Simulation summary

Compound	Symmetry	Case	Theory	Remark	Result
GeSi2	P-3m1	+2% biaxial strain in the (0001) plane	GFN1-xTB (tight binding)	without LO-TO splitting	ω_max(Γ) 414 1/cm
scandium indium aluminum oxide (ScInAl₂O₆)	R3	(112̄0) plane strained biaxially by +2%, remaining dimensions unchanged	MACE-MPA-0 (machine-learned potential)	-	strain-induced change in total energy 9.266 meV/atom; mean in-plane stress (negative in compression) 6.898 GPa
Hf4TiC5	Immm	-1.6% biaxial strain in the (100) plane	PBEsol	-	DOS near EF (about ±0.2 eV) 0.139 states/eV per atom; strain-induced change in total energy 11.71 meV/atom; mean in-plane stress (negative in compression) -9.725 GPa
Sn₂GeSi	C2/m	-	vdW-DF-cx	-	atomic volume 29 Å³ per atom